Calculated properties

Q: What does r2SCAN+rVV10 give for YHfSb (P4/nmm, no. 129)?
A: The elastic constant (C11) is 131 GPa, the elastic constant (C12) is 84.1 GPa, the elastic constant (C13) is 60.9 GPa, the elastic constant (C33) is 172 GPa, the elastic constant (C44) is 49.0 GPa and the elastic constant (C66) is 84.0 GPa.

Q: What does r2SCAN meta-GGA give for Ca2Pt7Al12 (P-6, no. 174)?
A: The elastic constant (C11) is 177 GPa, the elastic constant (C12) is 95.4 GPa, the elastic constant (C13) is 102 GPa, the elastic constant (C33) is 209 GPa and the elastic constant (C44) is 55.3 GPa.

Task: estimate the r2SCAN meta-GGA result for CuSnTeO6 (C2/c).
Answer: elastic constant (C11) 265 GPa, elastic constant (C12) 130 GPa, elastic constant (C13) 50.8 GPa, elastic constant (C22) 202 GPa, elastic constant (C23) 16.3 GPa and elastic constant (C33) 118 GPa

Task: estimate the r2SCAN meta-GGA result for Hf4TiPd (P4/mmm).
Answer: elastic constant (C11) 186 GPa, elastic constant (C12) 66.9 GPa, elastic constant (C13) 110 GPa, elastic constant (C33) 103 GPa, elastic constant (C44) 68.3 GPa and elastic constant (C66) 43.7 GPa

Q: What does r2SCAN meta-GGA give for ordered Hf1.5Ti1.5In (Pmmm, no. 47)?
A: The elastic constant (C44) is 74.7 GPa, the elastic constant (C55) is 82.3 GPa and the elastic constant (C66) is 87.2 GPa.

Q: What does r2SCAN meta-GGA give for La4RhGa3 (Pmm2, no. 25)?
A: The elastic constant (C11) is 72.6 GPa, the elastic constant (C12) is 41.1 GPa, the elastic constant (C13) is 47.8 GPa, the elastic constant (C22) is 81.0 GPa, the elastic constant (C23) is 45.7 GPa and the elastic constant (C33) is 86.5 GPa.

Task: estimate the r2SCAN meta-GGA result for BaCaAs2O7 (P-1, no. 2).
Answer: elastic constant (C44) 21.9 GPa, elastic constant (C55) 26.9 GPa, elastic constant (C66) 11.5 GPa, elastic constant (C14) 0.8 GPa, elastic constant (C15) -0.7 GPa and elastic constant (C16) 1.1 GPa

Q: What does r2SCAN meta-GGA give for TiNb2C2 (C2/c)?
A: The elastic constant (C44) is 117 GPa, the elastic constant (C55) is 122 GPa, the elastic constant (C66) is 88.9 GPa, the elastic constant (C15) is 6.3 GPa, the elastic constant (C25) is -34.8 GPa and the elastic constant (C35) is 8.9 GPa.

Task: estimate the r2SCAN meta-GGA result for Zn4Ga4Al3 (P-1, no. 2).
Answer: elastic constant (C45) -0.3 GPa, elastic constant (C46) 0.3 GPa and elastic constant (C56) 1.1 GPa

Task: estimate the r2SCAN meta-GGA result for BaLaAl4 (F-43m, no. 216).
Answer: elastic constant (C11) 112 GPa, elastic constant (C12) 28.4 GPa and elastic constant (C44) 38.7 GPa

Task: estimate the r2SCAN+U result for LiMo6Cl13 (P-1, no. 2).
Answer: elastic constant (C44) 6.9 GPa, elastic constant (C55) 8.6 GPa, elastic constant (C66) 3.3 GPa, elastic constant (C14) 0.8 GPa, elastic constant (C15) 3.1 GPa and elastic constant (C16) -1.8 GPa

Q: What does r2SCAN meta-GGA give for Fe3PtP4 (Pm, no. 6)?
A: The elastic constant (C44) is 123 GPa, the elastic constant (C55) is 110 GPa, the elastic constant (C66) is 83.0 GPa, the elastic constant (C15) is 2.4 GPa, the elastic constant (C25) is -1.5 GPa and the elastic constant (C35) is 8.5 GPa.

Task: estimate the r2SCAN+rVV10 result for SrCuScTeSe2 (Cmcm, no. 63) (remark: elastically unstable).
Answer: elastic constant (C44) -16.7 GPa, elastic constant (C55) 31.1 GPa and elastic constant (C66) 39.9 GPa

Task: estimate the r2SCAN meta-GGA result for Zr2Nb3Ga4 (P21/c).
Answer: elastic constant (C44) 81.3 GPa, elastic constant (C55) 80.9 GPa, elastic constant (C66) 97.7 GPa, elastic constant (C15) 4.6 GPa, elastic constant (C25) -2.8 GPa and elastic constant (C35) -7.5 GPa

Task: estimate the r2SCAN+rVV10 result for C12H9FN2O (Cc).
Answer: elastic constant (C44) 9.8 GPa, elastic constant (C55) 4.3 GPa, elastic constant (C66) 9.4 GPa, elastic constant (C15) 2.8 GPa, elastic constant (C25) 2.4 GPa and elastic constant (C35) 2.2 GPa

Q: What does r2SCAN meta-GGA give for Sc2CoGeSi (C2/m, no. 12)?
A: The elastic constant (C44) is 73.3 GPa, the elastic constant (C55) is 74.9 GPa, the elastic constant (C66) is 89.0 GPa, the elastic constant (C15) is 3.5 GPa, the elastic constant (C25) is 0.0 GPa and the elastic constant (C35) is 8.1 GPa.